PBEsol run on Au5Pd (R32) (remark: without LO-TO splitting) finished: highest zone-center phonon frequency = 160 cm⁻¹
r²SCAN run on orthorhombic Ba2Ag3Ga (Pmm2) (remark: without LO-TO splitting) finished: highest zone-center phonon frequency = 157 cm⁻¹
EAM (force field) run on tetragonal Ti4Fe (I4/m), 3 GPa (remark: without LO-TO splitting) finished: highest zone-center phonon frequency = 317 cm⁻¹
PBEsol run on tetragonal ZrGe2CuN (P4/mmm) (remark: without LO-TO splitting) finished: highest zone-center phonon frequency = 582 cm⁻¹
r²SCAN run on K4Se3S (P3m1) (remark: without LO-TO splitting) finished: highest zone-center phonon frequency = 357 cm⁻¹
r²SCAN run on trigonal ordered Mg0.25Cd0.75S (P3m1) (remark: without LO-TO splitting) finished: highest zone-center phonon frequency = 362 cm⁻¹
LDA run on tetragonal ordered Ti0.5Hf0.5O2 (I41/a) (remark: without LO-TO splitting) finished: highest zone-center phonon frequency = 788 cm⁻¹
PET-MAD-S 1.6 (machine-learned potential) run on cubic ordered Rb0.5K0.5Br (Fm-3m), same cell size and shape as RbKCl2 (remark: without LO-TO splitting) finished: highest zone-center phonon frequency = 124 cm⁻¹
r²SCAN run on Ti2CoAl3 (R-3m) (remark: without LO-TO splitting) finished: highest zone-center phonon frequency = 550 cm⁻¹
r²SCAN run on LiAlSe2 (I-42d) (remark: without LO-TO splitting) finished: highest zone-center phonon frequency = 383 cm⁻¹
r²SCAN run on Sr2In2O2Te3 (C2/m) (remark: without LO-TO splitting) finished: highest zone-center phonon frequency = 515 cm⁻¹
rev-vdW-DF2 run on rhombohedral tetraarsenic triselenide (As4Se3) (R-3m), 3 GPa (remark: without LO-TO splitting) finished: highest zone-center phonon frequency = 262 cm⁻¹
SevenNet-l3i5 (machine-learned potential) run on hexagonal ordered LaCuGe0.5Sn0.5 (P-6m2) (remark: without LO-TO splitting) finished: highest zone-center phonon frequency = 195 cm⁻¹
PET-MAD-S 1.6 (machine-learned potential) run on trigonal In6As5Sb (P3m1) (remark: without LO-TO splitting) finished: highest zone-center phonon frequency = 225 cm⁻¹
HSE06 run on tetragonal TaAu (P4/nmm), same cell size and shape as TaPt (remark: without LO-TO splitting) finished: highest zone-center phonon frequency = 160 cm⁻¹
rev-vdW-DF2 run on rhombohedral magnesium telluride (MgTe) (R-3m), +1% biaxial (0001) strain at constant perpendicular cell length (remark: without LO-TO splitting) finished: highest zone-center phonon frequency = 242 cm⁻¹
optB88-vdW run on tetragonal Cs2MoOF5 (I4mm) (remark: without LO-TO splitting) finished: highest zone-center phonon frequency = 924 cm⁻¹
SevenNet-0 (machine-learned potential) run on rhombohedral Mo2GaC (R3m) (remark: without LO-TO splitting) finished: highest zone-center phonon frequency = 566 cm⁻¹
r²SCAN run on tetragonal ordered Mg0.2Hg0.8S0.2Te0.8 (I-4m2), 3 GPa (remark: without LO-TO splitting) finished: highest zone-center phonon frequency = 290 cm⁻¹
PBEsol run on Mn2As (P4/nmm), +2% uniaxial strain along [100] (remark: without LO-TO splitting) finished: highest zone-center phonon frequency = 333 cm⁻¹
PET-OMAD-S (machine-learned potential) run on hexagonal LaZnSi (P-6m2), +3% biaxial (0001) strain at constant perpendicular cell length (remark: without LO-TO splitting) finished: highest zone-center phonon frequency = 276 cm⁻¹
r²SCAN run on orthorhombic ordered InP0.25As0.75 (Pmm2) (remark: without LO-TO splitting) finished: highest zone-center phonon frequency = 308 cm⁻¹
MACE-MPA-0 (machine-learned potential) run on NiSi2 (Fm-3m), +0.75% biaxial strain in the (110) plane (remark: without LO-TO splitting) finished: highest zone-center phonon frequency = 273 cm⁻¹
PBEsol run on AgCu2AuSn2 (I4mm), +5.4% shear strain between [110] and [001] (remark: without LO-TO splitting) finished: highest zone-center phonon frequency = 184 cm⁻¹
PBEsol run on orthorhombic Gd3C (Immm) (remark: without LO-TO splitting) finished: highest zone-center phonon frequency = 371 cm⁻¹
HSE06 run on Hg2Cd4S3Se3 (P3m1), on the lattice of Hg2Zn4S3Se3 (remark: without LO-TO splitting) finished: highest zone-center phonon frequency = 348 cm⁻¹
PET-MAD-S 1.6 (machine-learned potential) run on monoclinic In3BSbPAs2 (Cm) (remark: without LO-TO splitting) finished: highest zone-center phonon frequency = 594 cm⁻¹
MACE-MPA-0+D3(BJ) (machine-learned potential) run on tetragonal RbLiMgSe2 (I-4m2) (remark: without LO-TO splitting) finished: highest zone-center phonon frequency = 362 cm⁻¹
PET-OMAD-S+D3(BJ) (machine-learned potential) run on triclinic Hf2TiSe3S3 (P1), 4.5 GPa (remark: without LO-TO splitting) finished: highest zone-center phonon frequency = 348 cm⁻¹
PBEsol run on tetragonal ZrIn2Ga (I4/mmm), 0.5 GPa (remark: without LO-TO splitting) finished: highest zone-center phonon frequency = 194 cm⁻¹
r²SCAN run on cotunnite (PbCl2) (Pnma) (remark: without LO-TO splitting) finished: highest zone-center phonon frequency = 224 cm⁻¹
PBEsol run on rhombohedral ordered In0.2Ga0.8P0.6As0.4 (R3m), 1.5 GPa (remark: without LO-TO splitting) finished: highest zone-center phonon frequency = 382 cm⁻¹